{"compound": "α-cristobalite SiO2(101) with 4.9 single silanols per nm²", "system": "band of the Si-O stretch of O bonded to Hf and Si (mixed with the Hf-O stretch of O bonded to Hf and Si; one mode per cell) at the reacting site after the step O-H* + Hf(MeCp)2Me(OMe) → O-Hf(MeCp)Me(OMe)* + MeCpH, 1.6 nm² cell", "method": "rev-vdW-DF2", "remark": "not checked against measurements; the product may have lower forms", "IR intensity per cell with the field normal to the surface [km/mol]": 390}